RPBE predicts that the (1 1 2) facet of palladium sulfide Pd3S in Cmcm has an adsorption energy of O by RPBE of 1.61 eV, an adsorption energy of C by RPBE of 2.52 eV and an adsorption energy of C less that of O by RPBE of 0.909 eV.
DFT-r2SCAN gives CdS2O6F2 in P-3 an electronic permittivity by r2SCAN of 2.28.
r2SCAN+rVV10 predicts that the scandium nickel telluride Sc12Ni6Te in Im-3 has a volume of 19.2 Å³/atom.
r2SCAN+rVV10 gives the cadmium tungsten nitride CdWN2 in P6_3/mmc a formation energy of -0.27 eV/atom.